[PBEsol] TaW2 in I4/mmm: density of states N(E) averaged over approximately EF ± 0.4 eV = 0.417 states/eV per atom